First-principles data

Calculations on Cu3AuZn2 (#15) with r²SCAN yield a ρλ along the worst axis of 9.18 ×10⁻¹⁶ Ω m².
Calculations on W4Mo3 (#12) with r²SCAN yield a ρλ along the worst axis of 8.45 ×10⁻¹⁶ Ω m².
Calculations on HfZrNbPd (#99) with r²SCAN yield a ρλ along the worst axis of 15.9 ×10⁻¹⁶ Ω m².
With r²SCAN, we obtain for MgHfPd6 (P4/mmm) a ρλ along the worst axis of 13.1 ×10⁻¹⁶ Ω m².
With r²SCAN, we obtain for Sr2Ir4Ga3Ge (#115) a ρλ along the worst axis of 37.1 ×10⁻¹⁶ Ω m².
Calculations on CaNbPd6 (#123) with r²SCAN yield a ρλ along the worst axis of 51.9 ×10⁻¹⁶ Ω m².
Calculations on AuCrSnSe3 (#63) with r²SCAN yield a ρλ along the worst axis of 156 ×10⁻¹⁶ Ω m² and a transport spin polarisation of 82 %.
With r²SCAN, we obtain for CaMg3Ag (Cmmm) a ρλ along the worst axis of 17.9 ×10⁻¹⁶ Ω m².
Calculations on In4Ga3Sn (#7) with r²SCAN yield a ρλ along the worst axis of 16.4 ×10⁻¹⁶ Ω m².
With r²SCAN, we obtain for InZr4N3 (#194) a ρλ along the worst axis of 32.7 ×10⁻¹⁶ Ω m².
Calculations on Rh3Sn2Sb2 (#14) with r²SCAN yield a ρλ along the worst axis of 44.1 ×10⁻¹⁶ Ω m².
Calculations on In (#194) with r²SCAN yield a ρλ along the worst axis of 8.95 ×10⁻¹⁶ Ω m².
Calculations on Zr6RuZn (#139) with r²SCAN yield a ρλ along the worst axis of 27.3 ×10⁻¹⁶ Ω m².
Calculations on Sr2PtZnN (P21/m) with r²SCAN yield a ρλ along the worst axis of 71.4 ×10⁻¹⁶ Ω m².
Calculations on ordered Mg0.5Zn1.5Ag (#69) with r²SCAN yield a ρλ along the worst axis of 15.9 ×10⁻¹⁶ Ω m².
Calculations on MnAl6Si2 (#189) with r²SCAN yield a ρλ along the worst axis of 69.8 ×10⁻¹⁶ Ω m².
With r²SCAN, we obtain for LaYRhPd (#38) a ρλ along the worst axis of 21.7 ×10⁻¹⁶ Ω m².
With r²SCAN, we obtain for SrIrIn3Ga (#51) a ρλ along the worst axis of 75.4 ×10⁻¹⁶ Ω m².
With r²SCAN, we obtain for BiOs2O6 (#15) a ρλ along the worst axis of 70.9 ×10⁻¹⁶ Ω m².
With r²SCAN, we obtain for W8Cr (#139) a ρλ along the worst axis of 10.3 ×10⁻¹⁶ Ω m².
Calculations on NiNb4C2S4 (P2/m) with r²SCAN yield a ρλ along the worst axis of 136 ×10⁻¹⁶ Ω m².
With r²SCAN, we obtain for Sc10C3Sb4 (#139) a ρλ along the worst axis of 47.7 ×10⁻¹⁶ Ω m².
With r²SCAN, we obtain for Ag2Au2Ge (C2/m) a ρλ along the worst axis of 17.4 ×10⁻¹⁶ Ω m².
With r²SCAN, we obtain for Mg8PtZn2 (#12) a ρλ along the worst axis of 16.7 ×10⁻¹⁶ Ω m².